Computed values

Calculations on the reaction 1/2 [RhCl(PF3)2]2(g) + 1/4 N2H4(g) → Rh(s) + 2 PF3(g) + 1/4 N2(g) + HCl(g) with r²SCAN+rVV10//rev-vdW-DF2 (remark: this method missed its lab check, putting depositions too far uphill) yield a reaction energy (electronic) of 1.61 eV, a reaction Gibbs energy at 200 °C with all gaseous species at partial pressures of 1 bar of -0.49 eV, a reaction Gibbs energy at 300 °C with all gaseous species at partial pressures of 1 bar of -0.87 eV and a reaction Gibbs energy at 400 °C with all gaseous species at partial pressures of 1 bar of -1.24 eV. Calculations on the reaction Ru(MeCp)2(g) + 12 NH3(g) → Ru(s) + 12 HCN(g) + 19 H2(g) with RPBE//rev-vdW-DF2 (remark: this method missed its lab check, putting depositions too far uphill) yield a reaction energy (electronic) of 24.09 eV, a reaction Gibbs energy at 200 °C with all gaseous species at partial pressures of 1 bar of 8.08 eV, a reaction Gibbs energy at 300 °C with all gaseous species at partial pressures of 1 bar of 5.66 eV and a reaction Gibbs energy at 400 °C with all gaseous species at partial pressures of 1 bar of 3.19 eV. Calculations on the reaction Rh(C2H4)2(acac)(g) → Rh(s) + 17/4 C(s) + CO2(g) + 15/4 CH4(g) (acac: acetylacetonate) with optB88-vdW//rev-vdW-DF2 (remark: this method missed its lab check, putting depositions too far uphill) yield a reaction energy (electronic) of -3.87 eV, a reaction Gibbs energy at 200 °C with all gaseous species at partial pressures of 1 bar of -6.32 eV, a reaction Gibbs energy at 300 °C with all gaseous species at partial pressures of 1 bar of -6.78 eV and a reaction Gibbs energy at 400 °C with all gaseous species at partial pressures of 1 bar of -7.22 eV. Calculations on the reaction Ti(CH3CH(CH3)O)4(g) + 4 SiHCl3(g) → TiSi2(s) + 2 SiCl4(g) + 4 CH3C(CH3)O(g) + 2 H2(g) + 4 HCl(g) with optB88-vdW//rev-vdW-DF2 (remark: this method missed its lab check, putting depositions too far uphill) yield a reaction energy (electronic) of 9.22 eV, a reaction Gibbs energy at 200 °C with all gaseous species at partial pressures of 1 bar of 3.69 eV, a reaction Gibbs energy at 300 °C with all gaseous species at partial pressures of 1 bar of 2.70 eV and a reaction Gibbs energy at 400 °C with all gaseous species at partial pressures of 1 bar of 1.71 eV.